Relaxed structures from a DFT study of Hf(MeCp)2Me(OMe) adsorbed on amorphous SiO2 with 4.1 F per nm²

They can include metastable forms and reference structures, such as a clean host or a free molecule. Learned potentials proposed many of the starting structures, and made any amorphous part.

A slab (C14F6H26HfO55Si29), relaxed in r2SCAN+rVV10 with the first 34 atoms held:
131
Lattice="12.0481 0 0 -0.1842 12.0409 0 0 0 34" pbc="T T F"
H 6.495 8.504 5
H 1.397 2.37 5.221
H 5.891 4.253 5.189
H 11.44 11.547 5.236
O 0.269 11.591 5.618
O 0.771 2.226 5.933
O 8.161 3.645 6.092
H 10.633 4.226 6.212
Si 6.606 3.958 6.436
Si 6.571 8.685 6.449
Si 0.771 0.764 6.654
O 7.192 10.182 6.744
H 2.94 4.14 6.884
Si 9.444 3.98 7.027
O 5.941 2.668 7.147
O 7.549 7.546 7.092
O 5.076 8.57 7.086
O 2.237 0.405 7.21
O 6.488 5.182 7.481
O 9.145 0.083 7.704
O 11.695 0.874 7.784
O 9.067 5.368 7.81
O 3.884 10.753 7.875
O 9.703 2.679 7.951
Si 7.654 6.183 7.968
Si 7.948 10.878 8
Si 3.326 0.06 8.346
Si 10.2 1.178 8.301
Si 4.285 9.267 8.312
O 8.806 9.659 8.647
O 2.967 8.441 8.835
O 6.863 11.426 9.101
O 5.329 9.28 9.562
O 2.308 11.819 9.685
Si 3.016 4.298 8.328
O 3.021 5.893 8.465
O 4.471 1.163 8.659
Si 5.361 2.514 8.662
O 4.383 3.746 8.99
O 1.804 3.596 9.144
O 7.312 6.454 9.52
Si 2.849 7.023 9.573
O 6.537 2.623 9.784
O 10.346 1.097 9.902
Si 9.178 9.481 10.224
O 1.396 6.794 10.263
O 11.735 3.278 10.54
O 10.655 10.029 10.498
O 4.121 7.038 10.592
O 9.048 3.186 10.748
Si 1.303 3.316 10.661
O 9.007 7.964 10.741
Si 7.1 11.499 10.71
Si 10.459 2.368 10.909
Si 4.974 8.396 10.924
O 7.962 0.872 11.048
Si 7.616 2.446 10.976
Si 7.669 7.076 10.96
Si 1.997 0.294 11.129
O 8.138 10.346 11.101
O 1.969 1.928 11.208
O 0.305 11.837 11.334
O 6.407 7.942 11.523
O 1.692 4.585 11.626
Si 1.16 6.125 11.725
O 5.848 11.376 11.736
Si 11.412 10.624 11.793
O 4.017 9.26 11.893
O 7.993 5.918 12.032
O 2.732 11.597 12.24
O 11.692 6.116 12.327
O 0.249 9.38 12.321
O 10.726 1.838 12.399
O 7.11 2.814 12.474
O 1.906 7.199 12.706
H 4.111 3.848 12.814
O 10.371 11.261 12.876
Si 3.354 10.283 12.963
H 5.469 4.937 13.141
H 3.807 5.517 13.327
Si 1.128 8.495 13.353
Si 5.889 11.402 13.38
Si 10.271 0.716 13.457
F 9.246 4.213 13.521
C 4.465 4.651 13.475
Si 8.562 5.634 13.502
O 8.74 1.04 13.831
Si 7.388 1.929 13.819
O 6.191 0.855 13.946
Si 11.298 6.498 13.873
O 9.702 6.689 13.941
O 2.273 9.495 13.885
F 7.096 10.519 13.865
O 4.525 10.784 13.944
H 3.483 1.743 14.064
H 1.897 2.508 14.247
H 4.975 7.223 14.45
O 0.039 7.829 14.363
F 7.405 5.67 14.545
H 2.095 0.795 14.62
C 2.583 1.774 14.679
F 11.144 0.876 14.752
O 4.486 4.235 14.797
F 11.73 5.302 14.802
H 2.379 6.386 14.913
F 7.369 2.875 15.058
C 5.024 7.562 15.486
H 4.864 8.644 15.493
C 2.734 6.409 15.931
H 6.034 7.376 15.85
C 2.912 2.102 16.096
H 5.006 1.397 16.309
C 4.004 6.885 16.34
Hf 3.958 4.35 16.667
C 4.128 1.833 16.762
H 1.045 3.061 16.816
C 2.056 2.743 17.022
H 6.593 5.244 17.143
H 1.057 5.485 17.063
C 2.049 5.906 17.061
H 6.562 3.497 17.375
C 6.016 4.421 17.58
C 4.102 6.655 17.731
C 4.011 2.271 18.106
C 2.902 6.056 18.179
C 2.727 2.824 18.271
H 4.957 6.894 18.343
H 6.017 4.567 18.665
H 4.779 2.208 18.86
H 2.328 3.248 19.179
H 2.678 5.772 19.195
